Calculated properties

Within DFT (r2SCAN), Ti substituting for Al at the Σ11 (113)[1-10] symmetric tilt grain boundary in L12 Al3Sc (0.9 solute atoms per nm²) (remark: not checked against measurements) is found to have a ΔE_seg, most stable site, referenced to the like site in bulk Al3Sc (negative for binding) of -0.29 eV.
A freestanding nanowire (growth direction [111], diameter 0.87 nm) of RuSi (Pm-3m, cubic) (24-atom Ru12Si12 repeat unit, axial transport at 300 K) was studied in RPBE on rescaled r²SCAN geometries (remark: not checked against measurements), where its ballistic conductance at E − EF = -0.2 eV equals 5.21 G₀, its ballistic conductance at E − EF = -0.1 eV equals 6.67 G₀, its ballistic conductance at E − EF = +0.1 eV equals 6.53 G₀ and its ballistic conductance at E − EF = +0.2 eV equals 6.29 G₀.
The Fe_Ga-O_N complex in wurtzite GaN (P63mc, hexagonal) (charge 0, spin 2, about Cs symmetry, nucleus: N with 3 Ga at 1.90 to 1.92 Å and 1 Fe at 2.07 Å, 2.07 Å from the atom with the most spin) was studied in r²SCAN on HSE06 geometries (remark: in a test radical the isotropic part was over 25% off the all-electron value), where its a_iso(¹⁴N) equals 4.15 MHz and its ¹⁴N anisotropic hyperfine constant b (A∥ = a + 2b) equals 0.69 MHz.
tetragonal (P42/nmc) ZrO2:Y with Y at a cation-site fraction of 12.5% and compensating V_O at an O-site fraction of 3.12% (in-plane cell vectors of the polar phase's (001) plane scaled by 0% biaxial strain, own orientation of lowest energy, one special quasi-random Zr28Y4O62 cell) was studied in DFT (r2SCAN) (remark: the same calculation in r2SCAN+rVV10 missed its lab check; a more distorted form of the stress-free polar phase is lower; the tetragonal cell is distorted, and is tetragonal only on average), where its ΔE relative to the polar Pca2_1 film equals -20.3 meV per formula unit.
the dissociation of adsorbed Si2H6 into adsorbed SiH3SiH2 and H on the Br-covered, Si-terminated NbSi2(10-12) surface (6.5 Br nm⁻²) (slab cell with a surface area of 1.53 nm²) was studied in r²SCAN+rVV10//rev-vdW-DF2 (remark: the same calculation in rev-vdW-DF2 missed its lab check on clean surfaces' barriers; the saddle has no imaginary mode on a rigid slab; the surface itself rearranges; DFT didn't follow the whole path; it binds differently on the clean surface), where its transition-state energy relative to that on the clean surface, both referenced to the gas phase equals 1.37 eV.
Within PBE0-D3(BJ) on r²SCAN+rVV10 geometries, the reaction Ga-O + NH3 → Ga-NH2 + H-O of one molecule with one Ga-O bond in InGaZnO4 with an amorphous structure (for one 2 Å Ga–O bond chosen for a low-energy transition state, attacked Ga bonded to 5 O, leaving O bonded to 2 Ga and 2 In at 93°, 100° and 121° to that bond) (remark: a learned potential made the glass) is found to have a calculated band gap at Γ of the host cell before the molecule is added of 3.34 eV and a calculated Eg (supercell, Γ, pre-reaction complex) of 3.42 eV.
Within DFT (r2SCAN), F-43m InAs containing 5.6×10²⁰ cm⁻³ of Zr_In defects (3.12% of In sites) (periodic array of neutral dopants, at the undoped r2SCAN+rVV10 lattice, site symmetry 222, no spin-orbit coupling) (remark: not checked against measurements; another form is close in energy, and other methods may prefer it; dopant states pin the Fermi level, so the carrier count is an estimate) is found to have an EF − EC (rigid-band approximation, undoped host at the same electron concentration) of 0.906 eV and a rigid-band DOS at EF of the host at the same n-type carrier concentration of 3.1e+20 per eV per cm³.
an extra Ag atom in amorphous ZrB2 (relaxed from the largest voids, mean over sites) was studied in DFT (r2SCAN) (remark: a learned potential made the glass), where its Bader charge of Ag at rest equals -0.55 e, its QTAIM atomic volume of Ag at the equilibrium position equals 17.9 Å^3, its magnetic moment of Ag at rest equals 0 μB and its equilibrium distance between Ag and the closest atom equals 2.25 Å.
Within binary-encounter-Bethe (BEB) theory on G0W0 levels//ωB97X-D3(BJ), gaseous Ti(OMe)3(OSiMe3) (name: trimethoxo(trimethylsiloxo)titanium) (remark: not checked against measurements) is found to have a total electron impact ionisation cross-section at 70 eV of 33.0 Å², a total electron impact ionisation cross-section at 100 eV of 32.5 Å², a total electron impact ionisation cross-section at 200 eV of 26.3 Å², a total electron impact ionisation cross-section at 500 eV of 15.7 Å² and a total electron impact ionisation cross-section at 1000 eV of 9.56 Å².
A Zn atom (bonded to 4 O; 2.05 Å from the defect) at an O vacancy with one H 4.0 Å away (charge -1; as H on metal; the missing O was bonded to 2 Ga and 2 Zn; the metals nearest to the vacant site are Ga at 1.3 Å, Zn at 1.8 Å, Zn at 2.0 Å, Zn at 3.1 Å and Ga at 3.6 Å) in amorphous 1:3:6 indium-gallium-zinc oxide was studied in DFT (r2SCAN) (remark: not checked against measurements; a learned potential made the glass; metals trap two of the electrons, and in HSE06 such forms are almost never as stable as charge +1; includes a lasting rearrangement of the glass; without the cell's charged background, about 0.2 eV higher per unit of positive charge; with the core hole its sign may differ), where its initial-state Zn 1s binding energy relative to the average for zinc in the defect-free film equals 0.07 eV and its Zn 1s binding energy shift in the initial-state approximation, relative to the same atom without the defect equals 0.10 eV.
A surface Si atom (bonded to H and 3 N; 0.2 Å below the adsorbate-free surface's top heavy atom; one of 2 alike) beside reacted Si2H6 (split into SiH2 (on N and Si), H (on Si) and SiH3 (on N and Si)) on bare β-Si3N4 (0001) surface (adsorption density 0.67 nm⁻²) was studied in PBEsol ΔSCF on r²SCAN+rVV10 geometries (remark: its lab check passed, but had no case like this; the surface is metastable, as it has a lower form; other products may be lower), where its binding energy Eb of the silicon 2p3/2 level with respect to the vacuum level of the surface without adsorbates (calibrated to one measured line) equals 106.84 eV and its Si 2p3/2 binding energy shift relative to the substrate peak equals 0.12 eV.
An O atom (bonded to 3 Ga; 2.34 Å from the defect) at an O vacancy holding two H (charge +2; as one H on metal and a hydroxyl; the missing O was bonded to 2 Ga and 1 Zn; nearest metals Ga at 1.9 Å, Ga at 1.9 Å, Ga at 2.9 Å, Zn at 3.0 Å and Zn at 3.3 Å) in non-crystalline Ga-Zn oxide of metal composition Ga:Zn = 1:2 was studied in HSE06 on r²SCAN geometries (remark: such values missed their lab check; a learned potential made the glass), where its ¹⁷O C_Q equals 6.48 MHz.
The point defect Ru_Si in 4H-SiC (polytype 4H, site Si_h, q = +1, unpaired electrons: 1, N_def = 1E20 cm^-3, carrier scattering excluded, direction-averaged) was studied in HSE06 (partly with r²SCAN force constants) + T-matrix and Boltzmann transport (remark: the same calculation in r2SCAN missed its lab check on dopants that give free carriers; the defect's scattering is probably a little low; leaves out scattering by the defect's spin or reorientation; rough, as its electronic state depends on the k-points; the force constants are rough), where its relative lowering of the 300 K lattice thermal conductivity equals 63 % and its defect contribution to the thermal resistivity at 300 K equals 3.6 m K/kW.
Within r²SCAN with a full core hole, an O atom (neighbours Ga at 1.85 Å (which has 4 O), Ga at 1.86 Å (4 O), Zn at 2.03 Å (4 O); 3.43 Å from the defect) at an O vacancy (charge 0; the missing O was bonded to 1 In, 1 Ga and 1 Zn; nearest metals In at 1.3 Å, Ga at 1.7 Å, Zn at 3.2 Å, In at 3.4 Å and Zn at 3.5 Å) in amorphous 1:2:1 indium-gallium-zinc oxide (convolved with a 1 eV broadening function, energies calibrated on the observed peak of ZnO) (remark: not checked against measurements; a learned potential made the glass; includes a lasting rearrangement of the glass) is found to have an O K-edge XANES peak height (absolute cross section, peak 1 of 2) of 1.29 Mb and an O K-edge absorption cross section at the 2nd of 2 peaks of 0.90 Mb.
A Ga atom (neighbours O at 1.80, 1.83, 1.86 and 2.05 Å; nearest metal In at 3.02 Å; 2.29 Å from the defect) at an O vacancy (charge +2; the missing O was bonded to 1 In and 2 Ga; nearest metals Ga at 1.7 Å, Ga at 2.3 Å, In at 2.5 Å, Ga at 3.0 Å and Ga at 3.2 Å) in non-crystalline In-Ga oxide of metal composition In:Ga = 1:5 was studied in LAK on r²SCAN geometries (remark: such values missed their lab check; a learned potential made the glass), where its ⁷¹Ga QCC (C_Q) equals 28.7 MHz and its asymmetry ηQ of the quadrupole coupling tensor equals 0.68.
Within PBEsol on HSE06 geometries, F on O's site next to F on O's site in alpha-Al2O3 (R-3c) (charge -1, spin 1/2, about C1 symmetry, nucleus: O with 4 Al at 1.80 to 2.06 Å, 2.97 Å from the atom with the most spin) (remark: this charge is never the stable one) is found to have a Fermi contact hyperfine coupling a_iso of ¹⁷O of -84.6 MHz, a ¹⁷O anisotropic HFCC A_aniso (A∥ = A_iso + 2A_aniso) of -7.71 MHz and a spin density integrated over the atom's Voronoi cell of 0.064 electrons.
An O atom (bonded to 2 In and 1 Ga; 3.39 Å from the defect) at an O vacancy holding two H (charge +2; as one H on metal and a hydroxyl; the missing O was bonded to 1 In, 1 Ga and 1 Zn; nearest metals Ga at 1.7 Å, In at 2.3 Å, Zn at 2.4 Å, In at 3.3 Å and Zn at 3.4 Å) in amorphous 2:1:2 indium-gallium-zinc oxide was studied in DFT (r2SCAN) (remark: not checked against measurements; a learned potential made the glass; without the cell's charged background, about 0.2 eV higher per unit of positive charge; with the core hole its sign may differ), where its initial-state O 1s binding energy relative to the average for oxygen in the defect-free film equals 0.73 eV and its O 1s binding energy shift in the initial-state approximation, relative to the same atom without the defect equals 0.39 eV.
the aqueous oxidation of the Si-H bond of SiH2(CH3)-H (a cluster model of hydrogen-rich SiC or SiCO) by HO2⁻ (3 further explicit waters, etchant at 1 mol/L, multistep oxidation) was studied in PBE0-D3(BJ)/SMD//B3LYP-D4 (remark: this method missed its lab check), where its free energy of the pre-reaction complex with respect to the isolated reactants at 25 °C equals 18.6 kJ mol⁻¹, its G_rel of the 1st TS (forming Si–O bond, 25 °C, zero at separated reactants) equals 41.2 kJ mol⁻¹, its Gibbs free energy of the intermediate (adduct) relative to the separated reactants at 25 °C equals 33.8 kJ mol⁻¹, its G(TS2) − G(separated reactants) for H–O bond making, Si–H and O–O bond breaking and H transfer at 25 °C equals 74.1 kJ mol⁻¹ and its Gibbs free energy change from the separated reactants to the product complex at 25 °C equals -422.3 kJ mol⁻¹.
Si dangling bond back-bonded to two Si and one O near the Al2O3/Si(001) interface (0.6 Å into the Si from interface 1, the upper (001) face of Si against Al2O3, total charge -1, reaction: Si-H + H in a bond of the channel → bare Si + H2) was studied in HISS (remark: one path at one site in one model; the bonds that change differ from those named; the same calculation in HSE06 missed its lab check), where its energy of the initial state relative to the neutral dangling bond alone, H2 in the gas and an electron at the conduction edge of Si equals -0.20 eV, its energy of the transition state relative to the neutral dangling bond alone, H2 in the gas and an electron at the conduction edge of Si equals 1.25 eV and its energy of the final state relative to the neutral dangling bond alone, H2 in the gas and an electron at the conduction edge of Si equals 0.03 eV.
The point defect F_Te in rhombohedral Sb2Te3 (at the 3a Wyckoff position with 6 Sb nearest neighbours, average distance 3.16 Å) was studied in hybrid DFT (HSE06) (remark: an unsure finite-size correction; spin-orbit coupling matters here, and is left out; this method missed its lab check), where its (+1/−1) thermodynamic transition level above the valence band edge equals 0.28 eV.
Within RPBE//rev-vdW-DF2, Al(N(CH3)2)(MeCp) adsorbed on Al-terminated D023-ZrAl3(110) (remark: the same calculation in rev-vdW-DF2 missed its lab check) is found to have an energy of formation from Al(s), CH4(g), NH3(g) and H2(g) of 8.38 eV.
an O vacancy near the interface of SiO2 on Si3N4 (model 2) (4.2 Å deep in the a-SiO2 layer measured from interface 1, bonded to 2 Si) was studied in DFT (r2SCAN) (remark: one site in one model; the same calculation in HSE06 missed its lab check), where its effective correlation energy U_eff at charge state +1 equals -3.29 eV.
Within DFT (r2SCAN), an O atom (bonded to 3 In and 1 Zn; 2.46 Å from the defect) at an O vacancy holding two H (charge 0; as two H on metals; the missing O was bonded to 1 In and 2 Ga; nearest metals Ga at 2.0 Å, Ga at 2.2 Å, In at 2.7 Å, In at 3.4 Å and In at 3.6 Å) in amorphous 3:1:1 indium-gallium-zinc oxide (remark: such values missed their lab check; a learned potential made the glass; the sign means little, as η is near 1) is found to have a ¹⁷O C_Q of 2.74 MHz and an asymmetry ηQ of the quadrupole coupling tensor of 0.96.
Within PBE0-D3(BJ) on r²SCAN+rVV10 geometries, the reaction Al-O + H2 → Al-H + H-O of one molecule with one Al-O bond in Al3O3N with an amorphous structure (attack on Al bonded to 3 O and 1 N, at one 1.74 Å bond chosen for a low-energy TS, the leaving O linking 3 Al with angles of 117° and 126° to that bond) (remark: the same calculation in r2SCAN+rVV10 missed its lab check on reaction energies; a learned potential made the glass; other bonds change too; the search is unsure in glasses with a metal; the attacked bond doesn't fully break) is found to have an E(product) − E(empty glass) − E(free molecule) of 0.85 eV.